Computed values

RbBi2(SeO3)F5 (space group P21/c) by r2SCAN shifted to the HSE06 gap + spin-orbit coupling -> photon energy at which the direct absorption coefficient reaches 1 μm⁻¹ 3.99 eV, calculated E_onset − Eg 0.01 eV, photon energy at which the direct absorption coefficient reaches 10 μm⁻¹ 4.47 eV, α_dir(589 nm) 0.00 per μm, ideal solar cell efficiency η (thickness L = 0.5 μm, direct absorption) 0.0 %
CsZn4BO11P2 (space group No. 11) by r²SCAN -> E above hull 0.0 meV per atom, E_coh 4.87 eV per atom, theoretical density 3.82 g/cm³
Ni2MnV3P6O24 (space group No. 1) by r2SCAN+U -> Mn magnetic moment 3.30 μ_B
NiScGe (space group No. 62) by r²SCAN -> product of resistivity and electron mean free path along the least favourable axis 30.7 ×10⁻¹⁶ Ω m²
SnCuTl2Br5 (space group No. 36) by r2SCAN+rVV10 -> electric field gradient Vzz at Cu 1.85 ×10²¹ V/m², EFG asymmetry parameter η at the Cu site 0.01, absolute value of the nuclear quadrupole coupling constant of copper 9.87 MHz, max. NQR freq. (Cu) 4.93 MHz, electric field gradient Vzz at Sn -6.58 ×10²¹ V/m², EFG asymmetry parameter η at the Sn site 0.18
SnGa3Ni2La2 (space group No. 65) by r²SCAN -> CIE L* 74, redness (a*) 0.00, CIELAB b* 4, chroma (C*ab) 4
CrFeLi2O4 (space group No. 2) by HSE06 -> calculated VBM–CBM gap 2.89 eV
Ba4YPd3O12 (space group R-3m) by r²SCAN -> mean Bader charge on barium atoms 1.62 e, mean Bader charge on yttrium atoms 2.18 e, mean Bader charge on palladium atoms 1.49 e, mean Bader charge on oxygen atoms -1.09 e
La5Y3Sb8 (space group R-3m) by r2SCAN+rVV10 -> modulus of rigidity (G) 35.3 GPa, modulus of elasticity 88.5 GPa, Poisson's ratio 0.25, theoretical density 6.12 g/cm³, bulk modulus of elasticity 59.8 GPa, universal anisotropy index (5G_V/GR + KV/KR − 6) 1.4
Cr4AlAgSe8 (space group No. 216) by r²SCAN -> magnetic Curie temperature 112 K, magnetic transition temperature from mean-field theory (MFT) 339 K, Weiss temperature 339 K, spin-wave bandwidth 78 meV, Dsw 60 meV Å², exchange stiffness constant Aex 0.96 pJ/m
Al2AuPd3 (space group No. 11) by r²SCAN -> interband imaginary permittivity ε″ at 0.5 eV 66, interband imaginary permittivity ε″ at 0.75 eV 48, interband imaginary permittivity ε″ at 1 eV 53, interband imaginary permittivity ε″ at 1.25 eV 39, interband imaginary permittivity ε″ at 1.5 eV 27, interband imaginary permittivity ε″ at 2 eV 12
Mg(ClO3)2·6H2O (space group P21/c) by r2SCAN+rVV10 -> mean Bader charge on magnesium atoms 1.78 e, mean Bader charge on hydrogen atoms 0.64 e, mean Bader charge on chlorine atoms 2.17 e, mean Bader charge on oxygen atoms -1.15 e
Mo5N6 (space group No. 193) by r²SCAN -> molybdenum 4d density of states at the Fermi energy per eV per molybdenum atom 0.14, nitrogen 2p density of states at the Fermi energy per eV per nitrogen atom 0.028
Ti2Mn3Al (space group P63/mmc) by r²SCAN -> unscreened intraband plasma energy 1.83 eV, energy of the lowest plasmon mode 17.61 eV, plasmonic quality factor −ε1/ε2 at 633 nm 0.04, opaque-surface solar absorptance α_sol 42 %, luminous transmittance of a 10 nm thick film 20 %, average imaginary part of the interband relative permittivity (800–2500 nm) 42
SrRb6Br8 (space group No. 148) by r2SCAN+rVV10 -> calculated VBM–CBM gap 4.69 eV
PaCrBi2O6 (space group No. 1) by r2SCAN+U -> total magnetic moment per atom 0.00 μ_B/atom